| formula | symmetry | case | theory | remark | result |
|---|---|---|---|---|---|
| Fe adatom on freestanding h-BN monolayer with a one-ring, six-atom pore, 6 rim atoms each bonded to one H | - | - | rev-vdW-DF2 on r2SCAN+rVV10 geometries | the same calculation in r2SCAN+rVV10 missed its lab check | penetration transition-state energy vs. free atom -0.34 eV; transition-state energy of through-layer migration, adatom on the pristine layer as reference -0.05 eV |
| baddeleyite (zirconium oxide) | - | Cl_O center, charge +1, at a 3-fold site of O, C1 symmetry, atom: the defect's Cl, with 3 Zr and 9 O as neighbours | PBEsol at r2SCAN's lattice | - | highest single-atom vibrational wavenumber with all other atoms frozen 425 1/cm |
| amorphous Ga-Zn oxide (Ga:Zn = 1:5) | - | O atom (bonded to 1 Ga and 3 Zn; to 3 Zn without the defect; 2.90 Å from the defect) at interstitial H (charge -1; as H on metal; nearest metals Zn at 1.7 Å, Zn at 1.8 Å, Zn at 2.9 Å, Zn at 3.0 Å and Ga at 3.1 Å) | HSE06 on r2SCAN geometries | such values missed their lab check; a learned potential made the glass; usually not the lowest form at this charge | C_Q (e²qQ/h) of ¹⁷O -1.77 MHz |
| substrate-free Hf₀.₅Zr₀.₅O₂ film with a thickness of 8 cation layers, cut parallel to the (101) plane of the polar Pca21 crystal | - | polar axis c, Hf and Zr in alternate planes, with 1 × (3 O replaced by 2 N) on each face per 37 Å² cell, faces named by its polarization as cut | r2SCAN+rVV10 | not checked against measurements; the film left that phase as it relaxed, and what it became depends on the search | relative change in interlayer spacing from the bulk value for cation layers 7 and 8 (layer 1 at the positive face of the polarisation) -18.6 % |
| bare Ag(111) substrate | - | ordered monolayer of the carboxylic acid C7H6O2 (R-COOH → RCOO* + ½ H2, R = phenyl), 3.97 × 10¹⁴ molecules/cm², 2 per cell | rev-vdW-DF2 | - | mean number of surface anchoring bonds 2.5 per molecule; mean bond length between adsorbate O and surface Ag 2.31 Å |
| indium monoantimonide | - | Ag_In center | r2SCAN+rVV10 with HSE06 band edges | a further charge may be stable; this method missed its lab check | highest stable charge q 0.00 e |
| (101) surface of α-cristobalite SiO₂ with a single-silanol density of 4.9 nm⁻² | - | C atom (in a molecule with no bond to the surface; bonded to 3 H and O; one of 3 alike) of intact adsorbed Si(nPr)(OMe)3, θ = 0.61 nm⁻² | r2SCAN ΔSCF on r2SCAN+rVV10 geometries | its lab check passed, but had no case like this | binding energy E_b of the carbon 1s level with respect to the vacuum level of the surface without adsorbates (calibrated to one measured line) 292.46 eV |
| the second intermediate in the aqueous cleavage of the Ge-O bond of Ge(GeH3)2(OH)-OGeH3 (a cluster model of germanium's native oxide) by H3PO4 | - | 3 further explicit waters, etchant at 1 mol/L, associative path; at this point: adduct | ωB97M-V/SMD//B3LYP-D4 | - | Ge-O Wiberg bond order (bond to the leaving group) 0.45; net atomic charge of the germanium centre from intrinsic atomic orbitals 0.84 e; charge of the departing O atom in the intrinsic atomic orbital basis -0.77 e |
| Al₀.₂₅Ga₀.₇₅N(0001) with an overlayer of Al₂O₃ | - | Ga atom (bonded to 3 N at 1.95 to 1.97 Å; 1.9 Å from the defect's centre; 3.5 Å into the Al0.25Ga0.75N from the interface at the Ga face (0001) of Al0.25Ga0.75N) at an N vacancy (charge +1; 4.0 Å into the Al0.25Ga0.75N from the interface at the Ga face (0001) of Al0.25Ga0.75N) in a stack | HSE06 | one small model of the interface; the glass has partly ordered | q_Ga (IAO, ground state) 0.61 e |
| amorphous InGaZnO_x (In/Ga/Zn molar ratio 2/3/1) | - | Ga atom (bonded to 4 O; 3.25 Å from the defect) at an O vacancy with one H 6.0 Å away (charge -1; as H on metal; the missing O was bonded to 1 In and 2 Ga; the metals nearest to the vacant site are In at 2.0 Å, Zn at 2.3 Å, Ga at 2.5 Å, Ga at 3.0 Å and In at 3.1 Å) | HSE06 on r2SCAN geometries | such values missed their lab check; a learned potential made the glass; it may ionize in a larger cell; metals trap two of the electrons, and in HSE06 such forms are almost never as stable as charge +1 | ⁷¹Ga QCC (C_Q) -14.4 MHz |
| bare (110) surface of GaAs | - | etch step *GaCl + Cl2(g) → *GaCl-Cl + Cl (on 1 As), where Cl is shared with Ga (Cl2 splitting its Cl-Cl bond; once the site has reacted with 1 Cl2), 1.35 nm² slab model | r2SCAN+rVV10 | the molecule first splits at other atoms; the saddle covers only a later part of the step; charges from the smooth valence density | transition-state Bader charge q of the reacting gallium atom 1.07 e; transition-state Bader charge q of the reacting arsenic atom -0.06 e |
| ruthenium monosilicide | Pm3̄m | Ni in solid solution, rich limits from the elemental reference phases or the onset of spontaneous vacancy formation, neglecting secondary compound phases | optB86b-vdW on r2SCAN geometries | not checked against measurements | activation energy for interstitial diffusion at equilibrium under Ru-rich conditions, referenced to the most stable site 5.37 eV; activation energy for interstitial diffusion at equilibrium under Si-rich conditions, referenced to the most stable site 5.44 eV |